crystal & symmetry & functional & result \\
\hline
Rb$_3$Cd$_2$Br$_7$ & I4/mmm, tetragonal & r2SCAN+rVV10 shifted to the HSE06 gap & photon energy hν at the 1 per micron onset of direct absorption 3.22 eV; theoretical absorption onset relative to the band gap 0.47 eV; photon energy hν at the 10 per micron onset of direct absorption 4.99 eV; linear absorption coefficient (direct transitions, 589 nm) 0.00 per μm; maximum theoretical PV efficiency for a 0.5-micrometer-thick absorber (direct absorption only) 2.2 % \\
ε-vanadium oxyphosphate & Cc, monoclinic & r²SCAN & electron effective mass along [010] 1.8 m_e; conduction-band effective mass at 8° from the a axis 2.4 m_e; electron effective mass along a direction 8° from the reciprocal axis c* 7.5 m_e \\
Ba$_2$UAs$_3$ & C2/m, monoclinic & r2SCAN+rVV10 & barium 5p occupation number per atom 6.0; centre of gravity of the occupied Ba 5p states with respect to the top of the valence band -12.73 eV; uranium 6d occupation number per atom 2.7; uranium 5f occupation number per atom 2.8; centre of gravity of the occupied U 5f states with respect to the top of the valence band -0.47 eV; arsenic 4s occupation number per atom 1.6 \\
C$_{15}$H$_{11}$ClO$_2$ & P2$_1$, monoclinic & r2SCAN + SOC & valence-band spin-splitting energy 0.00 meV; spin splitting Δ$_{CB}$ 0.00 meV \\